First-principles data

1. Mn3FeSb4 (space group P2/m): SevenNet-l3i5 (machine-learned potential) G_VRH 32.92 GPa, VRH-averaged elastic modulus E 79.58 GPa, isotropic Poisson ratio (VRH) 0.209, longitudinal sound speed in the polycrystalline material 3.432 km/s, S-wave velocity of the polycrystalline material 2.082 km/s, Debye temperature ΘD from the average sound velocity 255.2 K